Nb3IrPt2 in P4/mmm / r2SCAN meta-GGA / average DOS within approximately ±0.2 eV of the Fermi level 0.632 states/eV per atom